Calculated properties

4H-SiC, sulfur replacing carbon next to a carbon vacancy, 4H polytype, charge 0, C1 symmetry
functional: HSE06 at r²SCAN's lattice
remark: the structure may be metastable in r2SCAN
average S–Si bond length over 3 bonds to the defect S: 2.166 Å